Calculated properties

Compound, Space group, System, Functional, Remark, Result
"bare Ge(100), with buckled dimers (p(2×2))", -, "surface Ge atom (bonded to 3 Ge, and to N of the adsorbate; 0.5 Å below the adsorbate-free surface's top heavy atom; one of 3 alike) beside the adsorbed product of the step Sn(NMe2)4 → Sn(NMe2)3* + NMe2*, coverage 0.78 per nm²", r2SCAN on r2SCAN+rVV10 geometries, the product may have lower forms, "Ge Bader charge (ground state) 0.31 e; net Bader charge of the core-ionized germanium atom, core-hole charge included 0.10 e; range of initial-state Ge 3d5/2 core-level shifts among like atoms (max − min) 0.48 eV"
hexagonal WC, P6̄m2, point defect Ge_W, r2SCAN, -, partial charge on germanium from Bader analysis 0.99 e; Ge magnetic moment 0 Bohr magnetons; trace of the relaxation volume tensor 1.0 Å³; minimum Ge-C distance 2.28 Å; minimum Ge-W distance 2.83 Å
hexagonal Ti₂AlN, P6₃/mmc, "Ge diffusion by exchange with a vacancy, on the Al sublattice, in a pair with one Al vacancy", r2SCAN, -, Bader charge of Ge in the lowest-energy configuration -1.52 e; local magnetic moment on Ge in the most stable configuration 0.01 Bohr magnetons; ground-state relaxation volume -2.7 Å³; minimum Ge-Ti distance in the ground state 2.74 Å; minimum Ge-Al distance in the ground state 2.96 Å
an extra Ge atom in amorphous Ru37Ta37N26, -, "relaxed from the largest voids, mean over sites", r2SCAN, a learned potential made the glass, net Bader charge on Ge at the saddle point of the lowest-barrier jump -0.26 e; Bader atomic volume of Ge at the saddle point of the lowest-barrier jump 16.5 Å³; magnetic moment of Ge at the saddle point of the lowest-barrier hop 0 Bohr magnetons; nearest-neighbor distance of Ge at the saddle point of the lowest-barrier hop 2.26 Å
cubic Mo, Im3̄m, "(100) cleavage with Ge replacing Mo atoms at the fracture plane, 2.52 Ge atoms/nm² (1 per 4 primitive in-plane cells), charge-neutral supercell, cleavage plane between atomic layers 1.58 Å apart, Ge in the crystal prior to cleavage", r2SCAN, r2SCAN probably overstates the clean faces' magnetism, partial charge on germanium from Bader analysis -0.56 e; minimum Ge-Mo distance 2.752 Å; out-of-plane expansion at the sheet -0.01 Å
cubic In₂O₃, -, "Mg_In–Ge_In pair, charge 0, on the In site with 6 O at 2.18 Å and the In site with 6 O at 2.13 to 2.23 Å, atom: Ge with 6 O at 1.91 to 2.00 Å, part of the defect", r2SCAN, -, net Bader charge on Ge in the ground state 2.45 e
"Si₀.₅Ge₀.₅(100) with all dimers as OH–Si–Ge–H, alternating in orientation along the row", -, "surface Ge atom (bonded to 3 Si, and to Sn of the adsorbate; 1.5 Å below the adsorbate-free surface's top heavy atom) beside reacted Sn(NMe2)4 (turned into C8H26N4Sn (with H2 from the slab, on Ge)), adsorbed at an areal density of 0.82/nm²", r2SCAN on r2SCAN+rVV10 geometries, one random arrangement of the alloy; other products may be lower, "Ge Bader charge (ground state) -0.36 e; net Bader charge of the core-ionized germanium atom, core-hole charge included -0.89 e"
trigonal V₂N, P3̄1m, point defect Geᵢ, r2SCAN, -, partial charge on germanium from Bader analysis -1.15 e; Ge magnetic moment 0 Bohr magnetons; trace of the relaxation volume tensor 18.2 Å³; minimum Ge-V distance 2.26 Å
TiSi2, Cmcm, "Ge migration by the interstitial mechanism, axes a < c < b", r2SCAN, -, q_Bader(Ge) at the transition state -0.79 e; magnetic moment of Ge at the transition state 0 Bohr magnetons; transition-state relaxation volume 23.7 Å³; d_min(Ge-Si) at the TS 2.32 Å; d_min(Ge-Ti) at the TS 2.51 Å
tetragonal Ta₄N₅, I4/m, interstitial Ge (Geᵢ) diffusion, r2SCAN, -, Bader charge of Ge in the lowest-energy configuration 1.92 e; local magnetic moment on Ge in the most stable configuration 0 Bohr magnetons; ground-state relaxation volume 7.1 Å³; minimum Ge-N distance in the ground state 2.04 Å